Formula, Space group, Method, Mean distance from the Sr site to its 12 nearest neighbours [Å]
monoclinic Sr₂PdPtH₈, "C2/m, #12", DFT-r2SCAN, 2.708